Computed values

Task: estimate the DFT-PBEsol result for Sc<sub>5</sub>AlN<sub>6</sub> in P2/m (uniaxial strain ∥ [001]: -3%, transverse dimensions constant).
Answer: mean nearest-neighbour distance 2.163 Å, minimum first-shell coordination distance d<sub>min</sub> of N 2.116 Å and maximum distance from N to its first-shell neighbors 2.233 Å

Q: What does GW (G₀W₀@PBE) give for SnSi<sub>2</sub>Ge<sub>3</sub> in Cm (Imm2 atomic arrangement)?
A: The calculated bandgap is 0.6 eV.

Q: What does DFT-PBE give for In<sub>2</sub>NAs in P3m1?
A: The density of states within about 0.2 eV of the Fermi energy is 0.194 states/eV per atom.

Task: estimate the DFT-PBEsol result for L12 Ni<sub>3</sub>Ga (remark: without LO-TO splitting).
Answer: highest-frequency Γ mode without LO–TO splitting 285 cm^-1